transition-state theory on r2SCAN+rVV10 gives the reaction Ru(PhEt)(Et-chd) → Ru(PhEt)* + Et-chd* (Ru(PhEt)(Et-chd) = (1-ethyl-1,4-cyclohexadiene)(ethylbenzene)ruthenium) at a full inhibitor layer of acetic acid (bound by AcOH → C2H3O2* + ½ H2; 6.7 per nm²), less one molecule per cell, on bare Cu(111) surface (cell footprint 1.48 nm², gas pressure set to 10 Pa) (remark: not checked against measurements; a surface atom is drawn up, over an unknown barrier; from a constrained structure, not a true saddle; the inhibitors move aside, over an unknown barrier; with estimated vibrations) a log10(A / s⁻¹) for the reaction from the adsorbed state at 250 °C of 15.9 and a base-10 logarithm of the unimolecular rate constant from the adsorbed state in s⁻¹ at 250 °C of -15.3.

r2SCAN+rVV10 predicts that tricarbonyl(trimethylenemethane)ruthenium adsorbed on a full inhibitor layer of acetone (bound by acetone → C3H5O* + ½ H2; 3.4 per nm²) on clean TiN (100) facet (1.78 nm² surface unit cell) (remark: not checked against measurements; its electronic state is in doubt) has an adsorption energy of the intact molecule, negative when bound of -0.59 eV.

transition-state theory on r2SCAN+rVV10 gives the reaction MoO2Br* + H2 → MoHO2* + HBr on amorphous HfO2 with 6.7 OH per nm², carrying the product of O-H* + MoO2Br2 → O-MoO2Br* + HBr (1.19 nm² cell, gas at 10 Pa) (remark: not checked against measurements; one patch of a glass that a learned potential made) a base-10 logarithm of the per-site net rate in s⁻¹ at 150 °C, assuming no competing reactions of -12.1, a base-10 logarithm of the per-site net rate in s⁻¹ at 250 °C, assuming no competing reactions of -9.0, a base-10 logarithm of the per-site net rate in s⁻¹ at 350 °C, assuming no competing reactions of -7.0 and a base-10 logarithm of the per-site net rate in s⁻¹ at 450 °C, assuming no competing reactions of -5.7.

transition-state theory on rev-vdW-DF2//r2SCAN+rVV10 predicts that the reaction Hf(NMe2)4 → C8H23HfN4* + H* (by C-H scission; Hf(NMe2)4 = tetrakis(dimethylamido)hafnium) at a full inhibitor layer of 1-hexene (bound by BuCHCH2 → C6H11* + ½ H2; 3.4 per nm²), less one molecule per cell, on bare W(110) surface (cell footprint 1.48 nm², gas pressure set to 10 Pa) (remark: not checked against measurements; with estimated vibrations) has an Arrhenius activation energy referenced to the adsorbed state at 250 °C of 0.77 eV, a base-10 logarithm of the unimolecular rate constant from the adsorbed state in s⁻¹ at 250 °C of 1.1, a log10 of the back-reaction rate constant in s⁻¹ at 250 °C of 6.8 and a log10 of the reaction probability at 250 °C of -11.5.

ωB97M-V//r2SCAN+rVV10 predicts that the reaction N-H* + Ru(tmm)(CO)3 → N-Ru(CO)3(tmm·H)* (Ru(tmm)(CO)3 = tricarbonyl(trimethylenemethane)ruthenium) on (101) face of α-cristobalite (SiO2) bearing 4.9 NH2 groups per square nanometer (1.63 nm² surface unit cell) (remark: r2SCAN+rVV10 missed its lab check on barriers; a lower path may exist; the slab has a lower form; the surface is metastable, as it has a lower form) has a reaction barrier from the adsorbed state of 1.33 eV and a transition-state energy referenced to the reactants at infinite separation of 0.73 eV.

optB88-vdW//r2SCAN+rVV10 gives the reaction C6H18NSi2* → CH2* + C5H16NSi2* at a full inhibitor layer of hexamethyldisilazane (bound by SiMe3(NHSiMe3) → Si2C6H18N* + ½ H2; 1.9 per nm²) on bare Ru(0001) surface (1.57 nm² surface unit cell) (remark: r2SCAN+rVV10 missed its lab check on layers' densities and losses; the products may lie far above their lowest places) an energy change of reaction, with the products still adsorbed of -0.18 eV.